- oxygen adsorbed on Os(0001) strained by -2%: the mean of r2SCAN and BEEF-vdW E$_{ads}$(O) at 1/4 ML -2.40 eV, differential adsorption energy of oxygen on going from 1/4 to 1/2 monolayer -1.99 eV, Δφ(θ = 1/4 ML) 0.05 eV, O–surface stretching frequency at 1/4 ML 527 cm-1, energy change on swapping the surface and subsurface layers under oxygen 0.00 eV per atom
- oxygen adsorbed on a single atomic layer of platinum on osmium (0001) subjected to +4% strain: RPA (VASP) E$_{ads}$(O) at 1/4 ML -1.02 eV, differential adsorption energy of oxygen on going from 1/4 to 1/2 monolayer -0.405 eV
- oxygen adsorbed on Ir(111) strained by -1.3%: RPA (GPAW) E$_{ads}$(O) at 1/4 ML -1.59 eV, differential adsorption energy of oxygen on going from 1/4 to 1/2 monolayer -1.27 eV, differential adsorption energy of oxygen on going from 1/2 to 1 monolayer -0.188 eV
- oxygen on two atomic layers of tungsten supported on the (110) face of molybdenum (strain +2%): the mean of r2SCAN and BEEF-vdW E$_{ads}$(O) at 1/4 ML -4.17 eV, Δφ(θ = 1/4 ML) -0.07 eV, energy change on swapping the surface and subsurface layers under oxygen 0.00 eV per atom
- O adsorbed on a Pt/Ir/Pt(111) sandwich structure strained by +2.5%: the mean of r2SCAN and BEEF-vdW E$_{ads}$(O) at 1/4 ML -1.13 eV, differential adsorption energy of oxygen on going from 1/4 to 1/2 monolayer -0.793 eV, differential adsorption energy of oxygen on going from 1/2 to 1 monolayer 0.0395 eV, O–surface stretching frequency at 1/4 ML 394 cm-1, energy change on swapping the surface and subsurface layers under oxygen -0.14 eV per atom
- O/Y(0001): BEEF-vdW (VASP) E$_{ads}$(O) at 1/4 ML -6.01 eV, Δφ(θ = 1/4 ML) 0.19 eV, O–surface stretching frequency at 1/4 ML 183 cm-1
- oxygen on a monolayer of Pd on Au(111) at -3% strain: PET-MAD (a learned potential) E$_{ads}$(O) at 1/4 ML -2.31 eV, differential adsorption energy of oxygen on going from 1/4 to 1/2 monolayer -1.65 eV, differential adsorption energy of oxygen on going from 1/2 to 1 monolayer -0.394 eV, O–surface stretching frequency at 1/4 ML 447 cm-1
- oxygen adsorbed on a single atomic layer of beryllium on cobalt (0001) subjected to -4.5% strain: r2SCAN (VASP) E$_{ads}$(O) at 1/4 ML -4.25 eV, differential adsorption energy of oxygen on going from 1/4 to 1/2 monolayer -4.63 eV, differential adsorption energy of oxygen on going from 1/2 to 1 monolayer -3.81 eV, O–surface stretching frequency at 1/4 ML 428 cm-1